| crystal | system | functional | angle at the hydrogen atom between its bonds to Ge and Si [°] |
|---|---|---|---|
| zinc-blende Si0.5Ge0.5 | H-F pair (H_{i}–F_{i}), an ordered alloy, charge 0, C3v symmetry, atom: the defect's H, with 1 Ge and 1 Si as neighbours | r²SCAN | 180 |